Crystal  System  Functional  Remark  Transition level above valence band of orthorhombic Hf0.5Zr0.5O2 (0/-1) [eV]  Transition level below conduction band of orthorhombic Hf0.5Zr0.5O2 (0/-1) [eV]  Transition level above valence band of amorphous SiO2 (0/-1) [eV]  Transition level below conduction band of amorphous SiO2 (0/-1) [eV]  Transition level above valence band of orthorhombic Hf0.5Zr0.5O2 (-1/-2) [eV]  Transition level below conduction band of orthorhombic Hf0.5Zr0.5O2 (-1/-2) [eV]
O vacancy in the interfacial region of orthorhombic Hf0.5Zr0.5O2(100) on amorphous SiO2  depth 1.8 Å into o-Hf0.5Zr0.5O2 measured from interface 2, 1 Hf + 2 Zr coordination  HSE06  one site in one model; a metastable level; this method missed its lab check  5.01  0.55  5.44  2.03  4.91  0.65